First-principles data

Crystal  Space group  Theory  Result
Sr2FeMoO6  I4/m, #87  r2SCAN meta-GGA  difference in %R between polarizations (λ = 555 nm) 1 points
Li2MgTa2Nb2O8  P2/m  r2SCAN meta-GGA  volume 10 Å³/atom
Cd$_3$ZnS$_4$  Pmn2$_1$  ensemble Monte Carlo (on r2SCAN's valleys corrected by HSE06)  average electron velocity over the first 50 nm at 100 kV/cm 2.40 10⁷ cm/s; electron drift velocity v$_d$ at E = 100 kV/cm 1.54 10⁷ cm/s
La17Sc15O48  P-1  r2SCAN meta-GGA  bulk modulus B 163 GPa
Cs$_2$Cl  P-3m1  GGA-PBEsol  phonon-limited resistivity along the most conductive direction at 300 K 11.95 μΩ cm; maximum-to-minimum directional resistivity ratio 29.66; electron-phonon resistivity at 77 K in the Ziman approximation 4.05 μΩ cm; temperature coefficient of the phonon-limited resistivity at 300 K 0.339 % per K; electron mean free time in the Drude model at 300 K 68.2 fs; plasma frequency (PBEsol) 2.02 eV
Rb$_2$Pt(111) slab  Fm-3m  r2SCAN meta-GGA  ionization potential (IP) 2.6 eV
CuGa2  Fm-3m  r2SCAN+rVV10  shear modulus 36 GPa; E 97 GPa
MgAu$_2$O$_4$  I4$_1$/a  B3LYP  net magnetic moment μ 0.0 μB/atom